DFT results

Formula & Case & Method & Remark & Result \\
\hline
clean Ru(0001) surface & reaction [C4H9S]* + RuCpEt(CO)2 → [C4H9S]Ru(C5H5)Et(CO)* + CO (RuCpEt(CO)2 = dicarbonyl(cyclopentadienyl)(ethyl)ruthenium) at a full inhibitor layer of butanethiol (bound by BuSH → C4H9S* + ½ H2; 5.7 per nm²), less one molecule per cell,, in-plane cell area 1.57 nm², pressure of the gas 10 Pa & transition-state theory on optB88-vdW//r2SCAN+rVV10 & not checked against measurements; from a constrained structure, not a true saddle; the final products' energy is unknown; with estimated vibrations & log10 of the net rate per site in s⁻¹, ignoring competing reactions (150 °C) -27.1; log10 of the net rate per site in s⁻¹, ignoring competing reactions (250 °C) -22.5; log10 of the net rate per site in s⁻¹, ignoring competing reactions (350 °C) -19.3 \\
a-SiO₂ with an OH site density of 4.1 sites/nm² & reaction AlHMe2 → AlC2H6* + H* (AlHMe2 = hydridodimethylaluminium) at a full inhibitor layer of (dimethylamino)trimethylsilane (bound by SiMe3(NMe2) + H* → SiC3H9* + C2H7N; 2.8 per nm²), less one molecule per cell,, in-plane cell area 1.45 nm², pressure of the gas 10 Pa & transition-state theory on ωB97M-V//r2SCAN+rVV10 & not checked against measurements; one patch of a glass that a learned potential made; the product can fall back, so it assumes a further step that takes 1 s; the slab has a lower form; with estimated vibrations & log10 of the net rate per site in s⁻¹, ignoring competing reactions (150 °C) -0.4; log10 of the net rate per site in s⁻¹, ignoring competing reactions (250 °C) -1.6; log10 of the net rate per site in s⁻¹, ignoring competing reactions (350 °C) -3.7 \\
clean W(110) surface & reaction MoCp2H2 → C10H11Mo* + H* (by C-H scission; MoCp2H2 = bis(cyclopentadienyl)dihydridomolybdenum) at a full inhibitor layer of butanethiol (bound by BuSH → C4H9S* + ½ H2; 6.1 per nm²), less one molecule per cell,, in-plane cell area 1.48 nm² & optB88-vdW//r2SCAN+rVV10 & not checked against measurements; the inhibitors move aside, over an unknown barrier; the reference layer relaxed to a lower form & reaction energy (from the separated reactants to the adsorbed products) 0.17 eV \\
(111) face of TiN with a complete fluorine adlayer in the bulk-continuation nitrogen sites & reaction F* + Hf(NEtMe)4 → NEtMe* + HfF(NEtMe)3 (Hf(NEtMe)4 = tetrakis(ethylmethylamido)hafnium), in-plane cell area 0.93 nm² & rev-vdW-DF2//r2SCAN+rVV10 & r2SCAN+rVV10 missed its lab check on barriers; a higher saddle may lie on the way; a structure isn't fully relaxed; crowded by its periodic images & activation barrier (from the adsorbed state) 2.14 eV; transition-state energy (relative to the separated reactants) 1.31 eV \\
a-HfO₂ with an OH site density of 6.7 sites/nm² & reaction Hf(NMe2)4 → HfC8H24N4(H)* (in which the surface's O-H bond parts, with what it took from the surface in brackets; Hf(NMe2)4 = tetrakis(dimethylamido)hafnium) at a full inhibitor layer of p-toluidine (bound by toluidine + OH* → C7H8N* + H2O; 4.2 per nm²), less one molecule per cell,, in-plane cell area 1.19 nm², pressure of the gas 10 Pa & transition-state theory on r2SCAN+rVV10 & not checked against measurements; one patch of a glass that a learned potential made; with estimated vibrations & Arrhenius activation energy of the reaction from the adsorbed state (250 °C) 0.60 eV; log10 of the prefactor of the reaction from the adsorbed state in s⁻¹ (250 °C) 9.1; log10 of the rate constant of the reaction from the adsorbed state in s⁻¹ (250 °C) 3.3; log10 of the reverse rate constant in s⁻¹ (250 °C) 10.5; log10 of the forward rate per site in s⁻¹, ignoring the reverse reaction (250 °C) -3.7 \\
adsorbate-free amorphous Al₂O₃ & reaction [C6H6N]* + Ru(tmm)(CO)3 → [C6H6N]Ru(tmm)(CO)2* + CO (Ru(tmm)(CO)3 = tricarbonyl(trimethylenemethane)ruthenium) at a full inhibitor layer of aniline (bound by aniline → C6H6N* + H*; 2.7 per nm²), in-plane cell area 1.11 nm², pressure of the gas 10 Pa & transition-state theory on HSE06-D3(BJ)//r2SCAN+rVV10 & not checked against measurements; an unconfirmed saddle; one patch of a glass that a learned potential made; with estimated vibrations & log10 of the net rate per site in s⁻¹, ignoring competing reactions (150 °C) -14.5; log10 of the net rate per site in s⁻¹, ignoring competing reactions (250 °C) -11.6; log10 of the net rate per site in s⁻¹, ignoring competing reactions (350 °C) -9.6 \\
clean Mo(110) surface & H2 adsorbed on a full inhibitor layer of trimethoxy(phenyl)silane (bound by SiPh(OMe)3 → SiC9H13O3* + ½ H2; 1.3 per nm²), in-plane cell area 1.54 nm² & optB88-vdW//r2SCAN+rVV10 & r2SCAN+rVV10 missed its lab check on layers' densities and losses & molecular adsorption energy (negative if bound) -0.23 eV \\
amorphous Si3N4 with 4.3 F and 4.3 NH per nm² & reaction Hf(MeCp)2Me(OMe) → Hf(MeCp)2(OMe)* + Me* (opening one of the surface's Si-N bonds; Hf(MeCp)2Me(OMe) = methoxo(methyl)bis(methylcyclopentadienyl)hafnium), 1.16 nm² cell, gas at 10 Pa & transition-state theory on rev-vdW-DF2//r2SCAN+rVV10 & this method missed its lab check on sticking probabilities; its edge-sharing tetrahedra may be unusually reactive; one patch of a glass that a learned potential made; the product can fall back, so it assumes a further step that takes 1 s; the saddle may be that of another motion; the slab has a lower form; with estimated vibrations & log10 of the net rate per site in s⁻¹, ignoring competing reactions (150 °C) -9.3; log10 of the net rate per site in s⁻¹, ignoring competing reactions (250 °C) -8.4; log10 of the net rate per site in s⁻¹, ignoring competing reactions (350 °C) -9.1; log10 of the net rate per site in s⁻¹, ignoring competing reactions (450 °C) -10.2 \\
bare Cu(110) & reaction Hf(NMe2)4 → Hf(NMe2)3* + NMe2* (Hf(NMe2)4 = tetrakis(dimethylamido)hafnium) at a full inhibitor layer of aniline (bound by aniline → C6H6N* + ½ H2; 3.7 per nm²), 1.08 nm² cell & rev-vdW-DF2//r2SCAN+rVV10 & not checked against measurements; an unconfirmed saddle & transition-state energy (relative to the separated reactants) 1.90 eV; activation barrier (from the adsorbed state) 2.56 eV \\